When V2CAs (P63/mmc) is calculated with optB88-vdW, the volume is 11.9 Å³/atom.